First-principles data

With WC, we obtain for the ruthenium tungsten oxide RuWO5 (Amm2) ((100) in-plane biaxial strain of +1.5%, no out-of-plane cell relaxation) (remark: doubtful: it includes the strain energy of another functional's geometry) an E_strain of 4.151 meV per atom.
With PET-MAD-S 1.6 (machine-learned potential), we obtain for the Ag-Cu-Al compound Ag2CuAl2 (Immm) (biaxial ε_∥ = +0.5%, (001) plane) an E_strain of 0.334 meV per atom and an avg. in-plane stress (+ = tension) of 0.706 GPa.
Calculations on the cadmium mercury sulfide CdHg2S3 (Cm) (biaxial ε_∥ = -1%, (100) plane) with PET-MAD-S 1.6+D3(BJ) (machine-learned potential) yield an E_strain of 1.328 meV per atom and an avg. in-plane stress (+ = tension) of -0.792 GPa.
Calculations on the tantalum vanadium carbide Ta2VC3 (C2/c) (shear strain of +3.38% between the [100] and [010] directions) with PET-MAD-S 1.6 (machine-learned potential) yield an E_strain of 4.963 meV per atom and a shearing stress (τ) of 4.736 GPa.